clean TiN(100), reaction [C8H17O3P]H* + MoO2Cl2 → [C8H17O3P]MoOCl2(OH)* at a full inhibitor layer of octylphosphonic acid (bound by OctPO3H2 → PC8H18O3* + ½ H2; 5.0 per nm²), surface cell area 1.78 nm²
functional: rev-vdW-DF2//r2SCAN+rVV10
remark: not checked against measurements; the top may be a constrained point on the way into the layer; the top may be too high
TS energy relative to separated reactants: 0.26 eV

bare Cu(111), reaction Ru(acac)2(CO)2 → C12H13O6Ru* + H* (by C-H scission; Ru(acac)2(CO)2 = bis(acetylacetonato)dicarbonylruthenium), 1.48 nm² cell, gas at 10 Pa
functional: transition-state theory on rev-vdW-DF2//r2SCAN+rVV10
remark: this method missed its lab check on sticking probabilities; assumes that the H is carried off; the adsorbed molecule has a nearly broken bond; with estimated vibrations
lg(r<sub>net</sub> / s⁻¹) per site, competing pathways excluded, T = 150 °C: -7.0
lg(r<sub>net</sub> / s⁻¹) per site, competing pathways excluded, T = 250 °C: -6.0
lg(r<sub>net</sub> / s⁻¹) per site, competing pathways excluded, T = 350 °C: -5.4
lg(r<sub>net</sub> / s⁻¹) per site, competing pathways excluded, T = 450 °C: -4.9

clean ruthenium (0001) surface, reaction Mn(EtCp)2 → Mn(EtCp)* + EtCp* (Mn(EtCp)2 = bis(ethylcyclopentadienyl)manganese), cell footprint 1.01 nm², gas pressure set to 10 Pa
functional: transition-state theory on rev-vdW-DF2//r2SCAN+rVV10
remark: this method missed its lab check on sticking probabilities; crowded by its periodic images; from a constrained structure, not a true saddle; the adsorbed molecule has a nearly broken bond; the gas's spin state is unsure; with estimated vibrations
lg(r<sub>net</sub> / s⁻¹) per site, competing pathways excluded, T = 150 °C: 4.2
lg(r<sub>net</sub> / s⁻¹) per site, competing pathways excluded, T = 250 °C: 4.2
lg(r<sub>net</sub> / s⁻¹) per site, competing pathways excluded, T = 350 °C: 4.1
lg(r<sub>net</sub> / s⁻¹) per site, competing pathways excluded, T = 450 °C: 4.1

Cl-terminated α-cristobalite SiO<sub>2</sub>(101) (4.9 Cl/nm²), reaction Cl* + MoOCl4 → MoOCl5* (bound by one of its O in the place of that Cl), surface cell area 1.63 nm²
functional: r2SCAN+rVV10
d<sub>TS</sub>(Mo–Cl) of the bond formed in the reaction: 2.60 Å
d<sub>TS</sub>(O–Si) of the bond formed in the reaction: 2.00 Å
Cl–Si separation at the saddle point for the bond that breaks: 2.21 Å
TS imaginary frequency (lower bound): 62 1/cm